Calculated properties

Formula  System  Theory  Remark  Quadrupole coupling C_Q of ¹¹⁵In [MHz]
low-density non-crystalline InGaZnO4 (mass density 4.75 g/cm³)  In atom (bonded to 6 O; 3.79 Å from the defect) at an O vacancy (charge +2; the missing O was bonded to 2 Ga and 1 Zn; nearest metals Ga at 2.5 Å, Ga at 2.9 Å, Zn at 3.0 Å, Ga at 3.6 Å and In at 3.8 Å)  HSE06 on r2SCAN geometries  such values missed their lab check, which had only other elements; a learned potential made the glass  -183